First-principles data

Task: estimate the LDA result for orthorhombic BaO$_{6}$PbZr$_{2}$ (Pmm2).
Answer: atomic volume 14.3 Å³ per atom

Q: What does rev-vdW-DF2 give for As4NI (P3m1)?
A: The atomic volume is 21.3 Å³ per atom.

Q: What does PBEsol give for tetragonal Br$_{3}$Cl$_{3}$Cs$_{2}$Pb$_{2}$ (P$\bar{4}$m2)?
A: The atomic volume is 38.1 Å³ per atom.

Task: estimate the TPSS result for rhombohedral SSeSn$_{2}$ (R$\bar{3}$m).
Answer: atomic volume 26.0 Å³ per atom